Calculated properties

Calculations on witherite (barium carbonate) in No. 62 (gap: HSE06, wavelength: 589, thickness: 500) with r2SCAN with independent particles and HSE06's gap, at 589 nm yield a refractive index at 589 nm (for photon energies below the direct gap) of 1.65 and a birefringence Δn at 589 nm for a photon energy below the direct gap of 0.145.
With r2SCAN with independent particles and HSE06's gap, at 589 nm, we obtain for SrCa(O2)2 in C2/m (gap: HSE06, wavelength: 589, thickness: 500) a refractive index at 589 nm (for photon energies below the direct gap) of 1.78 and a birefringence Δn at 589 nm for a photon energy below the direct gap of 0.179.
Calculations on lithium indium telluride in No. 26 (gap: G0W0, wavelength: 589, thickness: 500) with r2SCAN+rVV10 with independent particles and G0W0's gap, at 589 nm yield a refractive index at 589 nm (for photon energies below the direct gap) of 2.71 and a birefringence Δn at 589 nm for a photon energy below the direct gap of 0.030.
With r2SCAN with independent particles and HSEsol's gap, at 589 nm, we obtain for Ge15Si3Se28S8 in No. 16 (gap: own, wavelength: 589, thickness: 500) a refractive index at 589 nm (for photon energies below the direct gap) of 2.31 and a birefringence Δn at 589 nm for a photon energy below the direct gap of 0.402.
Calculations on Lu2ZrO5 in No. 36 (gap: HSE06, wavelength: 589, thickness: 500) with r2SCAN with independent particles and HSE06's gap, at 589 nm yield a refractive index at 589 nm (for photon energies below the direct gap) of 1.91 and a birefringence Δn at 589 nm for a photon energy below the direct gap of 0.046.
With r2SCAN with independent particles and HSE06's gap, at 589 nm, we obtain for GdBiFe2O6 in No. 26 (gap: HSE06, wavelength: 589, thickness: 500) a refractive index at 589 nm (for photon energies below the direct gap) of 2.53 and a birefringence Δn at 589 nm for a photon energy below the direct gap of 0.026.
With r2SCAN+U with independent particles and HSE06's gap, at 589 nm, we obtain for Ni3SiO6 in No. 146 (gap: HSE06, wavelength: 589, thickness: 500) a refractive index at 589 nm (for photon energies below the direct gap) of 3.18 and a birefringence Δn at 589 nm for a photon energy below the direct gap of 0.362.